Calculated properties

Formula, Symmetry, Method, Remark, Calculated E_g [eV]
LiSr2BiS4, Imma, r²SCAN, -, 2.27
Tl2MnTeO6, P-31c, HSE06, -, 1.63
Cu6MgOF11, P1, HSE06, -, 0.06
CaZn2Ga, Amm2, r²SCAN, -, 0.00
Tl3CrF6, P21/c, HSE06, -, 4.44
LaAlTeO6, P-31c, HSE06, -, 5.63
Li4Pu3AsS8, R-3m, HSE06, -, 1.98
C14H15BrN2O, P-1, HSE06, -, 4.15
SrZnSbBr, R-3m, HSE06, -, 0.69
FePdBr4, I-4, r2SCAN+U+rVV10, -, 1.47
Cs3Cd2Br5Cl2, I4/mmm, HSE06, -, 2.78
La2Pt2Bi, P4/mbm, r2SCAN+rVV10, -, 0.00
Au(SeO3)Br, P-1, r2SCAN+rVV10, -, 1.24
Ca5Al2Ge2N8, Pbcn, HSE06, -, 3.57
Au3Ga, Imm2, r²SCAN, -, 0.00
Ti6MoIn5, C2/m, r²SCAN, -, 0.00
GaTaOBr4, C2, HSE06, -, 1.92
SrNiHf2N4, Cmcm, r²SCAN, -, 0.00
Sr5P4, Cmce, HSE06, -, 1.49
NiRh14Al, P4/mmm, r²SCAN, -, 0.00
FePaGe2O8, I-4m2, HSE06, -, 3.60
KTaSi3O9, P-6c2, r²SCAN, -, 4.88
terbium borate, Ama2, HSE06, 4f levels left out, 6.24
KHI, R3m, HSE06, -, 5.49